Computed values

Nb2CN (No. 166), (10-10)-plane biaxial strain: +1%, cell clamped out of plane; SevenNet-0 (machine-learned potential); energy relative to the unstrained structure: 4.239 meV per atom; average of the two in-plane principal stresses (tension taken as positive): 5.875 GPa
TiSiO4 (No. 65), biaxial ε_∥ = -0.75%, (010) plane; DFT (PBEsol); energy relative to the unstrained structure: 2.759 meV per atom; average of the two in-plane principal stresses (tension taken as positive): -6.027 GPa
Co3Ni2Si10 (No. 166), biaxial ε_∥ = -4.5%, (11-20) plane; PET-OMat-S (machine-learned potential); energy relative to the unstrained structure: 50.71 meV per atom; average of the two in-plane principal stresses (tension taken as positive): -15.62 GPa
CdHgZnTe3 (No. 44), biaxial ε_∥ = +1.5%, (001) plane; Stillinger-Weber (force field); energy relative to the unstrained structure: 2.788 meV per atom; average of the two in-plane principal stresses (tension taken as positive): 0.925 GPa